RuCp2 adsorbed on Ru(0001) by r2SCAN+rVV10//rev-vdW-DF2 (remark: the same calculation in rev-vdW-DF2 missed its lab check) -> adsorbate binding energy (negative = attractive) -1.46 eV, formation energy referenced to solid Ru and gas-phase CH4 and H2 11.90 eV
HI adsorbate on Mo(110) by RPBE//rev-vdW-DF2 (remark: the same calculation in rev-vdW-DF2 missed its lab check; some starts fell apart, so it may be short-lived) -> adsorbate binding energy (negative = attractive) -0.32 eV
CH3 on a free-standing MoS2 monolayer, molecular adsorption, coverage 0.72 nm⁻² by r2SCAN+rVV10 (remark: not checked against measurements; the gap nearly closes, so it's sensitive to the cell and method) -> electronic adsorption energy ΔE_ads, exothermic negative -0.23 eV
HF adsorbed on Al-terminated Al3Ti(110) by r2SCAN+rVV10//rev-vdW-DF2 (remark: the same calculation in rev-vdW-DF2 missed its lab check) -> adsorbate binding energy (negative = attractive) -0.27 eV
adsorbed HCN on hydroxylated alpha-Al2O3(0001), 15.3 bridging OH/nm², molecular adsorption, coverage 0.73 nm⁻² by rev-vdW-DF2//r2SCAN+rVV10 (remark: not checked against measurements) -> electronic adsorption energy ΔE_ads, exothermic negative -0.39 eV
AlMe2Cl adsorbed on amorphous SiO2 with 4.1 Si-CH3 per nm², molecular adsorption, coverage 0.69 nm⁻² by CCSD(T)-corrected RPA+rSE//r2SCAN+rVV10 (remark: not checked against measurements; one small patch, and a learned potential made the glass; counts from the monomer, though the vapour can be largely dimers) -> electronic adsorption energy ΔE_ads, exothermic negative -0.92 eV
SiCl4 on unpassivated, bare Co(0001), molecular adsorption, coverage 1.19 nm⁻² by vdW-DF2 (remark: the same calculation in r2SCAN+rVV10 missed its lab check; at best metastable, as a reacted form is lower in r2SCAN+rVV10) -> electronic adsorption energy ΔE_ads, exothermic negative -0.38 eV
SiHCl3 adsorbed on bare Si0.5Ge0.5(100), with buckled dimers (p(2×2)), coverage 0.82 per nm², intact by r2SCAN+rVV10 in VASP (remark: this method missed its lab check; one random arrangement of the alloy; at best metastable, as a reacted form is lower in r2SCAN+rVV10) -> electronic adsorption energy ΔE_ads, exothermic negative -0.47 eV
MoF4* on Si-terminated Mo5Si3(110) by r2SCAN+rVV10//rev-vdW-DF2 (remark: the same calculation in rev-vdW-DF2 missed its lab check) -> adsorbate binding energy (negative = attractive) -2.52 eV, formation energy referenced to solid Mo and gas-phase HF and H2 -2.53 eV
ZnCl2 adsorbed on Cu(111) by r2SCAN+rVV10//rev-vdW-DF2 (remark: the same calculation in rev-vdW-DF2 missed its lab check; some starts fell apart, so it may be short-lived) -> adsorbate binding energy (negative = attractive) -1.69 eV, formation energy referenced to solid Zn and gas-phase HCl and H2 -2.42 eV
(2,4-dimethylpentadienyl)(ethylcyclopentadienyl)ruthenium adsorbed on β-Si3N4(0001) with 6.0 NH2 and 6.0 NH per nm², molecular adsorption, coverage 0.67 nm⁻² by RPBE-D3//r2SCAN+rVV10 (remark: not checked against measurements) -> electronic adsorption energy ΔE_ads, exothermic negative -0.74 eV
N* on Si(100)-(2×1) (1 NH2 + 1 H per dimer, all NH2 on the same side of the row), coverage of 0.85 nm⁻² by RPBE-D3//r2SCAN+rVV10 (remark: not checked against measurements; the gap nearly closes, so it's sensitive to the cell and method; a bond of the surface opens) -> electronic adsorption energy ΔE_ads, exothermic negative -5.00 eV, adsorption energy referenced to half a gas-phase N2 molecule 0.06 eV
RhCl(CO)2 adsorbed on Rh(111) precovered with 9.9 Si per nm², 1.01 nm² cell by rev-vdW-DF2 (remark: this method missed its lab check on clean surfaces; a pose with a barely broken bond is lower; an adsorbed state may be short-lived; it may split as it lands) -> adsorbate binding energy (negative = attractive) -3.01 eV, adsorption energy difference from the bare surface (positive if weaker) 0.56 eV
F adatom on Ir(111) precovered with 3.9 C atoms per nm², simulation cell of 1.03 nm² in the surface plane by rev-vdW-DF2 (remark: this method missed its lab check on clean surfaces; the search may have missed a lower arrangement of the layer) -> adsorbate binding energy (negative = attractive) -3.59 eV, adsorption energy difference from the bare surface (positive if weaker) 0.05 eV
CH3Cl adsorbed on the N/Ti-terminated TiN(100) surface by rev-vdW-DF2 (remark: this method missed its lab check) -> adsorbate binding energy (negative = attractive) -0.46 eV, formation energy E_f with respect to gaseous CH4, HCl and H2 0.38 eV
BuOH adsorbed on W(110), with half a layer of O in threefold hollows (2×1), molecular adsorption, coverage 0.88 nm⁻² by rev-vdW-DF2 (remark: not checked against measurements) -> electronic adsorption energy ΔE_ads, exothermic negative -1.04 eV
C2H4 on hydroxylated wurtzite ZnO (10-10) with 3.0 on-top OH, 3.0 bridging OH and 3.0 co-adsorbed H2O molecules per nm², molecular adsorption, coverage 0.75 nm⁻² by ωB97M-V//r2SCAN+rVV10 (remark: not checked against measurements) -> electronic adsorption energy ΔE_ads, exothermic negative -0.32 eV
EtOH adsorbed on bare monoclinic ZrO2(-111), molecular adsorption, coverage 0.75 nm⁻² by rev-vdW-DF2//r2SCAN+rVV10 -> electronic adsorption energy ΔE_ads, exothermic negative -1.34 eV
Mo(NMe2)4 adsorbed on bare β-Mo2N(001), molecular adsorption, coverage 0.69 nm⁻² by rev-vdW-DF2 (remark: the same calculation in r2SCAN+rVV10 missed its lab check; the surface is metastable, as it has a lower form) -> electronic adsorption energy ΔE_ads, exothermic negative -3.84 eV
Al(acac)(CH3)2 adsorbed on Al-terminated RuAl(100), acac: acetylacetonate by optB88-vdW//rev-vdW-DF2 (remark: the same calculation in rev-vdW-DF2 missed its lab check) -> adsorbate binding energy (negative = attractive) -2.82 eV, formation energy referenced to solid Al and gas-phase CH4, H2O and H2 1.49 eV
SiH2Cl2 on Si-terminated C54 TiSi2(111) with 10.3 preadsorbed Cl atoms per nm², simulation cell of 1.36 nm² in the surface plane by optB88-vdW//rev-vdW-DF2 (remark: the same calculation in rev-vdW-DF2 missed its lab check on clean surfaces; the surface itself rearranges; the layer rearranges into a lower form than its reference; an adsorbed state may be short-lived; the layer has a lower arrangement that the search missed; may include a further rebuilding of the surface) -> adsorbate binding energy (negative = attractive) -0.39 eV
c-C5H6 adsorbate on the (111) facet of Pt by r2SCAN+rVV10//rev-vdW-DF2 (remark: the same calculation in rev-vdW-DF2 missed its lab check) -> adsorbate binding energy (negative = attractive) -2.82 eV, ΔE_form (ref. CH4(g) and H2(g)) 3.94 eV
MoCl5 adsorbed on Mo/Si-terminated tetragonal MoSi2(110) by rev-vdW-DF2 (remark: this method missed its lab check) -> adsorbate binding energy (negative = attractive) -5.80 eV, formation energy referenced to solid Mo and gas-phase HCl and H2 -6.47 eV
atomic O adsorbed on 4H-SiC(000-1), with one H on each top C atom, coverage of 1.02 nm⁻² by HSE06-D3//r2SCAN+rVV10 (remark: not checked against measurements; at best metastable, as a reacted form is lower in r2SCAN+rVV10; a bond of the surface opens) -> electronic adsorption energy ΔE_ads, exothermic negative -3.36 eV, adsorption energy referenced to half a gas-phase O2 molecule -0.65 eV
hexafluorobutadiene adsorbed on bare CoSi2(111), ending in a Si-Co-Si trilayer, molecular adsorption, coverage 0.91 nm⁻² by vdW-DF2 (remark: not checked against measurements; at best metastable, as a reacted form is lower in r2SCAN+rVV10) -> electronic adsorption energy ΔE_ads, exothermic negative -1.14 eV
SiCl4 on hydroxylated SrO-terminated tetragonal SrTiO3(001) with 3.3 μ2-OH (Sr–OH–Sr) and 3.3 lattice OH per nm², molecular adsorption, coverage 0.83 nm⁻² by r2SCAN+rVV10 (remark: not checked against measurements; the real surface's reconstruction is left out; the surface is metastable, as it has a lower form; at best metastable, as a reacted form is lower in r2SCAN+rVV10; a bond of the surface opens) -> electronic adsorption energy ΔE_ads, exothermic negative -2.94 eV
CH3N(CH3)CH2CHNCH3 adsorbed on the Ni/Si-terminated NiSi(111) surface by optB88-vdW//rev-vdW-DF2 (remark: the same calculation in rev-vdW-DF2 missed its lab check) -> adsorbate binding energy (negative = attractive) -2.81 eV, formation energy E_f with respect to gaseous CH4, NH3 and H2 3.12 eV
AlMe2Cl adsorbed on amorphous InGaZnO4 with 6.9 OH per nm², coverage 0.86 per nm², intact by RPA+rSE@PBEsol//r2SCAN+rVV10 (remark: not checked against measurements; one small patch, and a learned potential made the glass; counts from the monomer, though the vapour can be largely dimers; the surface is metastable, as it has a lower form; a bond of the surface opens) -> electronic adsorption energy ΔE_ads, exothermic negative -2.12 eV
MoCl5 precursor or reactant on an unpassivated monoclinic HfO2(-111) surface, molecular adsorption, coverage 0.76 nm⁻² by rev-vdW-DF2//r2SCAN+rVV10 (remark: not checked against measurements; at best metastable, as a reacted form is lower in r2SCAN+rVV10) -> electronic adsorption energy ΔE_ads, exothermic negative -3.02 eV
oxygen adatom on a clean rhenium (0001) surface, coverage of 0.95 nm⁻² by vdW-DF2 (remark: the same calculation in r2SCAN+rVV10 missed its lab check) -> electronic adsorption energy ΔE_ads, exothermic negative -6.28 eV, adsorption energy referenced to half a gas-phase O2 molecule -3.58 eV
BF3 on the bare (110) surface of rutile TiO2, molecular adsorption, coverage 0.87 nm⁻² by HSE06-D3//r2SCAN+rVV10 (remark: not checked against measurements; depends on the slab's thickness; at best metastable, as a reacted form is lower in r2SCAN+rVV10) -> electronic adsorption energy ΔE_ads, exothermic negative -0.99 eV